First-principles data

We ran transition-state theory on rev-vdW-DF2//r²SCAN+rVV10 (no better than guessing on published processes) on the initial uptake of bis(ethylbenzene)molybdenum after the inhibitor butanal (100 Pa; a full layer wherever it stays) on bare Mo(110) vs. amorphous Si3N4 (4.3 nm⁻² NH2, 4.3 nm⁻² NH) (partial pressure of the precursor: 10 Pa) (remark: this method missed its lab check on sticking probabilities; first steps on ideal surfaces, not a film's selectivity; one patch of a glass that a learned potential made; the slab has a lower form; this approach missed its lab check on selectivity; uptake on Mo(110) may be too high; uptake on Si3N4 is rough) and found that its base-10 logarithm of the uptake rate on Mo(110) relative to Si3N4 at 150 °C is -14.9, its base-10 logarithm of the uptake rate on Mo(110) relative to Si3N4 at 250 °C is -11.9 and its base-10 logarithm of the uptake rate on Mo(110) relative to Si3N4 at 350 °C is -9.8.